DFT results

r²SCAN gives a random mixed crystal of ScMnxAg1−xGe (x = 0.722) in #189 a mean atomic volume of 17.6 A^3/atom.
r²SCAN with HSE06 band edges gives a silicon-for-vanadium substitution (Si_{V}) in tetragonal zircon BVO in #141 (remark: further charges may be stable) an unpaired-spin count for q = 0 of 1 and an unpaired-spin count for q = -1 of 0.00.
r²SCAN gives a random alloy of Co0.5Ni1.5MnSn in Fm-3m an average magnitude of the local Co spin moment (atomic spheres) of 1.52 Bohr magnetons, an average magnitude of the local Ni spin moment (atomic spheres) of 0.37 Bohr magnetons and an average magnitude of the local Mn spin moment (atomic spheres) of 3.76 Bohr magnetons.
r²SCAN gives a neutral missing scandium atom (V_{Sc}) in scandium aluminate perovskite (Sc-rich) an unrelaxed E_form of 14.95 eV and a variation of the total magnetic moment of 3 Bohr magnetons.